When β-Ga2O3 (C2/m) with Se on 4.17% of the Ga sites (1.6×10²¹ cm⁻³) (periodic array of neutral dopants, site beside 4 O, at the undoped r2SCAN lattice, third-lowest competing form, moved to the site beside 6 O, site symmetry m) is calculated with r²SCAN (remark: not checked against measurements), the energy relative to the preferred form with site symmetry m is 0.44 eV, the mean radius R$_1$ of the first coordination shell of Se is 2.059 Å, the minimum nearest-neighbor bond length d$_{min}$ of Se is 1.842 Å, the maximum nearest-neighbour distance of Se is 2.297 Å and the Se offset from the regular lattice position is 0.10 Å.